{"formula": "initial complex of WO(C₂H₅)F₃ with Zn(C₂H₅)₂ on the gas-phase ligand-exchange pathway to WO(C₂H₅)₂F₂ + Zn(C₂H₅)F", "case": "multiplicity = 1", "xc": "ωB97X-D3(BJ)", "Zn-F distance (bond that the reaction forms) [Å]": 2.55, "Zn-F Mayer bond order (bond that the reaction forms)": 0.06}